Simulation summary

r2SCAN meta-GGA gives Ga2InPd2RuMg3 in No. 38 a Debye temperature from elastic constants of 306.1 K.
GGA-PBEsol predicts that RuCu2O2F4 in C2/m has an avg. 1NN shell distance (Cu site) of 1.772 Å.